First-principles data

formula; space group; case; functional; remark; surface formation energy [J m-2]
MgSc2NbO5N; P1; (111) surface; r2SCAN; -; 1.6
C₂Hf₃Ir(0001) surface; P6₃/mmc; -; r2SCAN; -; 2.5
KTlBr4; P212121; (101) surface; r2SCAN+rVV10; -; 0.2
Fe₂Ta(112̄2) surface; P6₃/mmc; -; r2SCAN; -; 2.9
cementite-type tricobalt carbide(001) surface; -; -; r2SCAN; -; 2.2
Al₃Nb₁₅Sn₂(010) surface; P2/m; -; r2SCAN; -; 2.1
cadmium telluride(100) surface; Pbca; -; r2SCAN+rVV10; -; 0.3
Fe₂S₈SiZn₃(101̄) surface; P2₁; -; r2SCAN; -; 0.4
GaGe₂InSnTe(111) surface; Pmma; -; r2SCAN+rVV10; -; 0.8
cesium iodate(112̄0) surface; R3m; -; r2SCAN; -; 0.2
As₂Be₄S(011̄2) surface; P3m1; -; r2SCAN+rVV10; -; 0.8
LaO₃W(101) surface; Pnma; -; r2SCAN; may be polar; 1.4